First-principles data

We ran HSE06 ΔSCF on r2SCAN+rVV10 geometries on a C atom (in C2H6ClSi; bonded to 3 H and Si; one of 2 alike) of reacted SiMe2Cl2 (split into C2H6ClSi (on O) and Cl (on Hf)) on amorphous HfO2 with a surface OH density of 6.7 nm⁻² (areal coverage of 0.84 per square nanometer) (remark: not checked against measurements; one small patch, and a learned potential made the glass; other products may be lower) and found that its core-level C 1s binding-energy shift (relative to C bonded to 3 H and Si in gaseous SiMe2Cl2) is -1.68 eV.
When a C atom (in a molecule with no bond to the surface; bonded to H, 2 C and Ir; C-C 1.43 Å, C-Ir 2.27 Å; one of 4 alike) of intact adsorbed (1,5-cyclooctadiene)(ethylcyclopentadienyl)iridium on α-cristobalite SiO2(101) with 4.9 single silanols per nm² (coverage 0.61 per nm²) is calculated with HSE06 ΔSCF on r2SCAN+rVV10 geometries (remark: not checked against measurements), the core-level C 1s binding-energy shift (relative to C bonded to H, 2 C and Ir in gaseous Ir(EtCp)(cod), a mean over 4 such atoms) is 0.15 eV.
When a C atom (in a molecule with no bond to the surface; bonded to 3 H and Si; one of 2 alike) of intact adsorbed SiMe2(NMe2)2 on Ru(0001) surface with a monolayer of hydrogen adsorbed at fcc hollow sites (areal coverage of 0.99 per square nanometer) is calculated with r2SCAN ΔSCF on r2SCAN+rVV10 geometries (remark: not checked against measurements; at best metastable, as a reacted form is lower; the hole is probably overscreened in this small cell; a charge-transfer final state, so the main line may lie higher), the core-level C 1s binding-energy shift (relative to C bonded to 3 H and Si in gaseous SiMe2(NMe2)2, after adding the adsorbate-free surface's work function) is 0.09 eV and the final-state (screening) part of the C 1s shift (relative to C bonded to 3 H and Si in gaseous SiMe2(NMe2)2, after adding the adsorbate-free surface's work function) is -0.83 eV.
When a C atom (bonded to H and 2 C; one of 3 alike) of intact adsorbed pyridine on amorphous Si3N4 with 4.3 F and 4.3 NH per nm² (coverage 0.86 per nm²) is calculated with HSE06 ΔSCF on r2SCAN+rVV10 geometries (remark: not checked against measurements; one small patch, and a learned potential made the glass; the surface is metastable, as it has a lower form; less sure, as electrons probably drifted into a level that the hole pulls down), the core-level C 1s binding-energy shift (relative to C bonded to H and 2 C in gaseous pyridine, a mean over 3 such atoms) is 0.49 eV.
When a C atom (in a molecule with no bond to the surface; bonded to 2 H, N and C; one of 4 alike) of intact adsorbed SiH2(NEt2)2 on hydroxyl-covered (0001) face of alpha-Al2O3 bearing 15.3 bridged OH groups per square nanometre (areal coverage of 0.73 per square nanometer) is calculated with r2SCAN ΔSCF on r2SCAN+rVV10 geometries (remark: not checked against measurements), the core-level C 1s binding-energy shift (relative to C bonded to 2 H, N and C in gaseous SiH2(NEt2)2) is -1.08 eV, the initial-state part of the C 1s shift (relative to C bonded to 2 H, N and C in gaseous SiH2(NEt2)2) is -0.19 eV and the final-state (screening) part of the C 1s shift (relative to C bonded to 2 H, N and C in gaseous SiH2(NEt2)2) is -0.89 eV.
When the P–Al complex (P_Si–Al_Si) in 4H-carborundum [P6_3mc, No. 186] (4H polytype, charge 0, on the Si site with 4 C at 1.88 to 1.89 Å, atom: C with 1 P at 1.77 Å, 2 Si at 1.88 to 1.89 Å and 1 Al at 2.01 Å, 1.8 Å from the defect) is calculated with HSE06 ΔSCF on r2SCAN geometries (remark: such values missed their lab check), the core-level C 1s binding-energy shift (relative to the same site in the perfect crystal) is 0.14 eV and the core-level C 1s binding-energy shift (relative to the mean over C's sites in the perfect crystal) is 0.12 eV.
We ran r2SCAN ΔSCF on r2SCAN+rVV10 geometries on a C atom (in C12H29N3Ta; bonded to 3 H and C; C-C 1.52 Å; one of 6 alike) of reacted Ta(NtBu)(NEt2)3 (split into C12H29N3Ta (on O and Zr) and C4H10N (on Zr)) on pristine (-111) facet of m-ZrO2 (areal coverage of 0.56 per square nanometer) (remark: not checked against measurements; other products may be lower) and found that its core-level C 1s binding-energy shift (relative to C bonded to 3 H and C in gaseous Ta(NtBu)(NEt2)3, a mean over 9 such atoms) is 0.47 eV, its initial-state part of the C 1s shift (relative to C bonded to 3 H and C in gaseous Ta(NtBu)(NEt2)3, a mean over 9 such atoms) is 1.29 eV and its final-state (screening) part of the C 1s shift (relative to C bonded to 3 H and C in gaseous Ta(NtBu)(NEt2)3, a mean over 9 such atoms) is -0.82 eV.
When a C atom (in C2H6NSi; bonded to 3 H and N; one of 2 alike) of reacted SiH3(NMe2) (split into C2H6NSi (on Mo) and 3 × H (on Mo)) on uncovered (110) face of molybdenum (areal coverage of 0.89 per square nanometer) is calculated with r2SCAN ΔSCF on r2SCAN+rVV10 geometries (remark: not checked against measurements; other products may be lower; the hole is probably overscreened in this small cell; a charge-transfer final state, so the main line may lie higher), the core-level C 1s binding-energy shift (relative to C bonded to 3 H and N in gaseous SiH3(NMe2), after adding the adsorbate-free surface's work function) is -1.11 eV and the final-state (screening) part of the C 1s shift (relative to C bonded to 3 H and N in gaseous SiH3(NMe2), after adding the adsorbate-free surface's work function) is -1.80 eV.